{"compound": "breakup of surface-bound SiCl₃OC(CH₃)(CHC(CH₃)(O)) into surface-bound acac and SiCl₃ fragments on the PtSi(011) slab terminated by silicon (bulk cell edges b < a < c)", "system": "acac: acetylacetonate", "method": "optB88-vdW//rev-vdW-DF2", "remark": "the same calculation in rev-vdW-DF2 missed its lab check; only an estimate, as no saddle converged", "transition-state energy relative to the gas-phase reactant [eV]": -1.37}
{"compound": "polar orthorhombic Hf₀.₂₅Zr₀.₇₅O₂ (S.G. 29, Pca21), 4.69% O site vacancies, uncompensated", "system": "stress-free, one quasi-random Zr24Hf8O61 cell, uniform polarization reversal with oxygen crossing the cation planes, through Pbcm", "method": "PBEsol", "remark": "not checked against measurements", "ΔEsw (switching barrier) [meV per formula unit]": 110.4, "energy difference between the reversed and initial states at fixed dopant positions [meV per formula unit]": 3.1, "ferroelectric polarization Ps along c, half of the total reversal 2P_s [μC cm⁻²]": 63.4}
{"compound": "α-cristobalite SiO₂(101) surface with 4.9 Si-CH₃ groups per nm²", "system": "surface C atom (bonded to 3 H, and to W of the adsorbate; 1.2 Å above the adsorbate-free surface's top heavy atom) beside reacted WF6 (split into CH3F5W (with CH3 from the slab, with no bond to the surface) and F (on Si)), coverage 0.61 per nm²", "method": "r2SCAN ΔSCF on r2SCAN+rVV10 geometries", "remark": "its lab check passed, but had no case like this; other products may be lower", "C 1s core ionization energy (relative to the vacuum level of the surface with no adsorbate, calibrated using one experimental peak) [eV]": 289.54}
{"compound": "HCHO* → CH₂* + O* on C49 TiSi₂(021) (Si-terminated, a < c < b setting)", "method": "optB88-vdW//rev-vdW-DF2", "remark": "not checked against measurements; the surface itself rearranges", "energy of reaction with all species adsorbed separately [eV]": -1.19}
{"compound": "clean TiN(100) slab versus an a-Si₃N₄ slab with mixed termination (4.3 NH₂ + 4.3 NH per nm²)", "system": "initial uptake of bis(ethylcyclopentadienyl)ruthenium after the inhibitor bis(dimethylamino)dimethylsilane (100 Pa; a full layer wherever it stays), precursor at 10 Pa", "method": "transition-state theory on rev-vdW-DF2//r2SCAN+rVV10 (no better than guessing on published processes)", "remark": "this method missed its lab check on sticking probabilities; first steps on ideal surfaces, not a film's selectivity; one patch of a glass that a learned potential made; the limits are for a further step that takes 1 s or no time; the slab has a lower form; this approach missed its lab check on selectivity; uptake on Si3N4 is rough; uptake on TiN(100) is rough", "lower end of the estimated range of log10 of the TiN(100) versus Si₃N₄ uptake-rate ratio at 150 °C": 14.8, "lower end of the estimated range of log10 of the TiN(100) versus Si₃N₄ uptake-rate ratio at 250 °C": 12.1, "lower end of the estimated range of log10 of the TiN(100) versus Si₃N₄ uptake-rate ratio at 350 °C": 10.2, "log10(r_TiN(100)/r_Si₃N₄) upper bound (150 °C)": 18.7, "log10(r_TiN(100)/r_Si₃N₄) upper bound (250 °C)": 15.2, "log10(r_TiN(100)/r_Si₃N₄) upper bound (350 °C)": 12.9}
{"compound": "monoclinic (P21/c) ZrO2 with La on 12.5% of the cation sites and compensating vacancies on 3.12% of the O sites", "system": "clamped to the polar phase's (001) plane at -2% biaxial strain, in its own lowest orientation, one quasi-random Zr28La4O62 cell", "method": "r2SCAN+rVV10", "density ρ [g/cm³]": 6.029, "effective infrared-active mode frequency [1/cm]": 306}
{"compound": "gaseous RhOCl2", "system": "name: dichlorooxorhodium", "method": "binary-encounter-Bethe (BEB) theory on Hartree-Fock orbitals with an ωB97M-V threshold", "remark": "not checked against measurements; Hartree-Fock's electronic state may differ from DFT's", "100 eV total electron ionisation (EI) cross-section [Å²]": 10.9, "200 eV total electron ionisation (EI) cross-section [Å²]": 9.00, "500 eV total electron ionisation (EI) cross-section [Å²]": 5.46, "1000 eV total electron ionisation (EI) cross-section [Å²]": 3.36}
{"compound": "gas-phase reaction MoOCl4 + Si(NH2)(OSiH3)3 → Mo(NHSi(OSiH3)3)(OH)Cl4", "system": "second reactant: a molecular model of an amino group on oxide; surface modeled: silicon oxynitride", "method": "ωB97X-D3(BJ)", "entropy of reaction at 298 K and 1 bar [J/(mol K)]": -208.3, "ZPE correction to ΔH_rxn [kJ mol⁻¹]": 5.7}
{"compound": "Pd₅GaP", "space_group": "P4/mmm", "experimental value": "a = 3.871, c = 6.735 Å (tetragonal)", "method": "r2SCAN", "remark": "the lattice has imaginary phonons at 295 K in one or more functionals", "unit cell dimension a [angstrom]": 3.898, "lattice parameter c [angstrom]": 6.796}
{"compound": "polar orthorhombic (space group No. 29) Hf₀.₅Zr₀.₅O₂ co-substituted with Y (12.5% of cation sites) and Ge (6.25% of cation sites) plus compensating O-site vacancies (3.12% of O sites)", "system": "stress-free, one quasi-random Hf13Zr13Y4Ge2O62 cell, single domain, axis 1 the long one and 3 along the polarization as counted from fluorite", "method": "HSE06", "remark": "not checked against measurements; functionals disagree widely", "d33 [pm/V]": -1.7, "effective thin-film piezoelectric constant d33,f, clamped in plane, along c [pm/V]": -2.77}
{"compound": "β-Si₃N₄(0001) surface with 6.0 NH₂/nm² and 6.0 NH/nm²", "system": "reaction N-H* + B2H6 → N-B2H5* + H2 (first ligand exchange), 1.50 nm² cell", "method": "ωB97M-V//r2SCAN+rVV10", "remark": "not checked against measurements", "E_ads of the unreacted molecule (negative = bound) [eV]": -0.35, "E(separated products, best site found) − E(separated reactants) [eV]": -1.29}
{"compound": "lone Cu adatom at a square-microfaceted A step on Rh(111)", "method": "transition-state theory on RPBE with PBEsol's prefactor", "remark": "the same calculation in r2SCAN+rVV10 missed its lab check on barriers", "step-down hop rate per path at 25 °C [s⁻¹]": 6e+06, "step-down hop rate per path at 100 °C [s⁻¹]": 7.8e+07, "step-down hop rate per path at 250 °C [s⁻¹]": 1.4e+09, "step-down hop rate per path at 400 °C [s⁻¹]": 7.3e+09}
{"compound": "H-covered Si(001)-2×1", "system": "reaction SiHCl(g) + H* → SiH2Cl* (insertion in a surface bond) at a surface Ge atom next to Ge, 2.36 nm² cell", "method": "transition-state theory on rev-vdW-DF2//r2SCAN+rVV10", "remark": "not checked against measurements; a lower path may exist", "log10 of the surface reaction rate constant in s⁻¹, starting from the adsorbed state, at 400 °C": 12.1}
{"compound": "neutral Rh atom interacting with a neutral Pb atom in vacuum", "system": "lowest electronic state found, relative to the separate atoms", "method": "scalar-relativistic PBE0", "remark": "not checked against measurements", "potential energy of interaction with the atoms 0.4 Å apart [eV]": 8229.5, "potential energy of interaction with the atoms 0.45 Å apart [eV]": 5747.4, "potential energy of interaction with the atoms 0.5 Å apart [eV]": 4140.9, "potential energy of interaction with the atoms 0.6 Å apart [eV]": 2305.4, "potential energy of interaction with the atoms 0.7 Å apart [eV]": 1333.9, "potential energy of interaction with the atoms 0.8 Å apart [eV]": 788.7}
{"compound": "amorphous indium zinc oxide with an atomic In:Zn ratio of 2:1", "system": "Zn atom (bonded to 4 O; 3.04 Å from the defect) at an O vacancy holding one H (charge +1; as H on metal; the missing O was bonded to 2 In and 2 Zn; nearest metals In at 2.1 Å, Zn at 2.2 Å, Zn at 2.6 Å, In at 2.6 Å and Zn at 3.3 Å)", "method": "r2SCAN", "remark": "not checked against measurements; a learned potential made the glass; without the cell's charged background, about 0.2 eV higher per unit of positive charge; with the core hole its sign may differ", "initial-state contribution to the Zn 1s binding energy shift from the average over Zn atoms in the defect-free film [eV]": 0.23, "Zn 1s binding energy shift in the initial-state approximation, relative to the same atom without the defect [eV]": 0.03}
{"compound": "aqueous cleavage of the Ge-Ge bond of Ge(OH)2-Ge on an edge of a ten-atom cage cut from germanium and capped with H, as on a (100) face (a cluster model of germanium) by HF", "system": "3 further explicit waters, etchant at 1 mol/L, associative path", "method": "ωB97M-V/SMD//B3LYP-D4", "remark": "this method missed its lab check", "relative free energy of the product complex (PC) at 25 °C, with the sum of the isolated reactants set to zero [kJ mol⁻¹]": 6.3}
{"compound": "uncovered (111) face of platinum", "system": "surface Pt atom (bonded to 9 Pt, and to Ru of the adsorbate; 0.1 Å above the adsorbate-free surface's top heavy atom; one of 2 alike) beside the adsorbed product of the step RuCp2 → Ru(C5H5)* + C5H5*, coverage 0.94 per nm²", "method": "r2SCAN+rVV10", "remark": "the program warned about the relaxation's electronic state; the product may have lower forms", "minimum Pt–Pt bond length [angstrom]": 2.73, "longest Pt–Pt bond length [angstrom]": 2.90, "bond length between surface Pt and adsorbate Ru [angstrom]": 2.92}
{"compound": "gas-phase reaction HfCp2H2 → HfCp2H + H", "method": "CCSD(T)//PBE0-D3(BJ)", "remark": "not checked against measurements", "bond-breaking enthalpy at 298 K [kJ mol⁻¹]": 311.3}
{"compound": "Ru(0001)-(2×2) with 0.25 ML of O in hcp sites", "system": "surface O atom (bonded to H and 2 Ru; donating an H bond to O; 0.5 Å above the adsorbate-free surface's top heavy atom) beside reacted MeSO3H (split into CH3O3S (on Ru) and H (on O)), coverage 0.99 per nm²", "method": "RPBE ΔSCF on r2SCAN+rVV10 geometries", "remark": "its lab check passed, but had no case like this; other products may be lower", "O 1s core-level binding energy relative to EF (calibrated against one experimental peak) [eV]": 530.68}
{"compound": "gas-phase dissociative ionization e⁻ + GaMe(OH2) → GaMe⁺ + H2O + 2 e⁻", "method": "ωB97M-V//ωB97X-D3(BJ)", "remark": "not checked against measurements", "Eth (thermochemical, 0 K) [eV]": 8.02}
{"compound": "AlN(10-10), with one OH on each top Al and one H on each top N", "system": "O atom (in ClMoO2; bonded to Mo; one of 2 alike) of the adsorbed product of the step O-H* + MoO2Cl2 → O-MoO2Cl* + HCl, coverage 1.08 per nm²", "method": "PBEsol ΔSCF on r2SCAN+rVV10 geometries", "remark": "not checked against measurements; the surface is metastable, as it has a lower form; the product may have lower forms", "O 1s core-level shift with respect to Mo-bound O in gaseous MoO₂Cl₂ [eV]": -2.74}
{"compound": "amorphous oxide with a metal composition of In:Ga:Zn = 1:4:1", "system": "In atom (with a share of the trapped electrons; neighbours O at 2.11, 2.22, 2.22, 2.37 and 2.39 Å; nearest metal Ga at 2.77 Å; 1.86 Å from the defect) at an O vacancy holding one H (charge -1; as H on metal; the missing O was bonded to 1 In and 2 Ga; nearest metals Ga at 1.4 Å, In at 1.9 Å, Ga at 2.1 Å, In at 3.4 Å and Ga at 3.5 Å)", "method": "LAK ΔSCF on r2SCAN geometries", "remark": "not checked against measurements; a learned potential made the glass; metals trap two of the electrons, and in HSE06 such forms are almost never as stable as charge +1; without the cell's charged background, about 0.2 eV higher per unit of positive charge", "core-electron binding energy shift ΔCEBE of In 3d from the In mean in the defect-free film [eV]": -0.80}
{"compound": "neutral Br atom interacting with a neutral Ru atom in vacuum", "system": "lowest electronic state found, classical scattering by the repulsive part of the potential, by centre-of-mass energy", "method": "scalar-relativistic MP2", "remark": "not checked against measurements", "diffusion cross-section Q⁽¹⁾ at E = 100 eV [Å²]": 4.51, "diffusion cross-section Q⁽¹⁾ at E = 300 eV [Å²]": 2.94, "diffusion cross-section Q⁽¹⁾ at E = 1000 eV [Å²]": 1.60, "diffusion cross-section Q⁽¹⁾ at E = 3000 eV [Å²]": 0.843}
{"compound": "the reaction Al(CH3)Br* → Al(CH3)* + Br* on W(110)", "method": "harmonic transition-state theory on optB88-vdW//rev-vdW-DF2", "remark": "the same calculation in rev-vdW-DF2 missed its lab check on barriers; a bond is so stretched that an adsorbate may be little more than its pieces", "log₁₀ of the forward rate constant kf (s⁻¹) at 200 °C": 12.5, "log₁₀ of the forward rate constant kf (s⁻¹) at 300 °C": 12.5, "log₁₀ of the forward rate constant kf (s⁻¹) at 400 °C": 12.5}